1. fluorinated monoclinic HfO₂(1̄11) surface (18.3 F/nm²), Hf atom (bonded to 3 N and 5 C, and to F of the surface) of intact adsorbed HfCp(NMe2)3, adsorbate coverage of 0.76 per nm²: r2SCAN on r2SCAN+rVV10 geometries (remark: the surface is metastable, as it has a lower form; a bond of the surface opens) Bader effective charge of hafnium in the ground state 2.31 e, Hf Bader charge (core-hole state, incl. hole charge) 2.25 e, screening electrons gained by the adsorbate with the core hole (Bader count, which overstates charge transfer) 0.11